DFT results

With optPBE-vdW, we obtain for ZrTaSi2C4 in P1 a calculated E_g of 0.00 eV.
With DFT (LDA), we obtain for a 2D sheet of monoclinic Br6 Mn2 Pb1 in C2/m (2 monolayers) a CBM depth below vacuum of 4.52 eV.
Calculations on the (010) surface of Nb3AsP2 in Fdd2 (3.6 Å film) with MACE-MPA-0 (machine-learned potential) yield a specific surface energy of 1.67 J/m^2.
With hybrid DFT (HSE06), we obtain for the Sn_Co^{0} defect (10-fold site) in hexagonal Co1 Hf1 Sn1 in P-62c (36-atom supercell, referenced to the pure elements) (remark: doubtful: it includes the strain energy of another functional's geometry) an energy of formation of 1.35 eV.
Calculations on the As_O defect (site 1 of 5) in orthorhombic Ba1 Mg1 O7 Te2 in Ama2 (on 1 of 28 sublattice sites) with MACE-MPA-0 (machine-learned potential) yield a substitution energy E_sub of 4.50 eV.
Calculations on the Cu_Pd defect (site 1 of 2) in D022 Pd3In (on 1 of 24 sublattice sites) with r²SCAN+rVV10 yield a substitution energy E_sub of 0.14 eV.
Calculations on a neutral Sn vacancy in CdSnGeO5 in C2/c (32-atom cell) with DD-PBE0 (remark: doubtful) yield a calculated max. energy gap near E_F of 1.621 eV.
Calculations on the (110) monoclinic Pt3Si surface (4.5 Å slab) with DFT (r2SCAN) yield a ⟨d_NN⟩ of 2.349 Å, a film thickness measured between the outermost atomic centers of 2.265 Å and a shortest interatomic distance of 2.345 Å.